Computed values

Task: estimate the PBEsol result for HfZn in Cmcm.
Answer: shear modulus 65 GPa and Young's modulus 165 GPa

Q: What does r2SCAN give for MgHf2Ti3N6 in C2/m?
A: The shear modulus is 190 GPa and the Young's modulus is 459 GPa.

Q: What does r2SCAN+rVV10 give for PdSiB2O6 in I-42d?
A: The shear modulus is 77 GPa and the Young's modulus is 195 GPa.

Q: What does r2SCAN give for Ba3Tb2O6 in P42/mnm?
A: The shear modulus is 35 GPa and the Young's modulus is 92 GPa.

Task: estimate the r2SCAN result for Zr2CN in Fd-3m.
Answer: shear modulus 180 GPa and Young's modulus 435 GPa

Task: estimate the r2SCAN result for ThB2C2 in P4/mbm.
Answer: shear modulus 145 GPa and Young's modulus 353 GPa

Task: estimate the r2SCAN result for Ag (silver) in Fm-3m.
Answer: shear modulus 29 GPa and Young's modulus 80 GPa
When it is measured, the shear modulus is 28 GPa (approximate) and the Young's modulus is 76 GPa (fcc, 293 K).

Task: estimate the r2SCAN+rVV10 result for CsRbBeSiTe4 in C2.
Answer: shear modulus 7 GPa and Young's modulus 18 GPa

Task: estimate the r2SCAN result for Li5Ag5Sc6In4O20 in C2/m.
Answer: shear modulus 38 GPa and Young's modulus 102 GPa

Q: What does r2SCAN give for CoSnGe in F-43m?
A: The shear modulus is 35 GPa and the Young's modulus is 97 GPa.

Q: What does r2SCAN+rVV10 give for HgIn2GaSnP5 in P21?
A: The shear modulus is 36 GPa and the Young's modulus is 93 GPa.

Task: estimate the r2SCAN result for Rb2NaGaF6 in Fm-3m.
Answer: shear modulus 29 GPa and Young's modulus 73 GPa

Q: What does r2SCAN give for Pt2CuSn4 in R-3m?
A: The shear modulus is 34 GPa and the Young's modulus is 93 GPa.

Q: What does r2SCAN give for CsNb5O13 in C2/m?
A: The shear modulus is 29 GPa and the Young's modulus is 78 GPa.

Q: What does r2SCAN+rVV10 give for Ru8PdZn7Sb8 in Fm-3m?
A: The shear modulus is 74 GPa and the Young's modulus is 188 GPa.

Q: What does r2SCAN give for DyGaO3 in Pnma?
A: The shear modulus is 95 GPa and the Young's modulus is 248 GPa.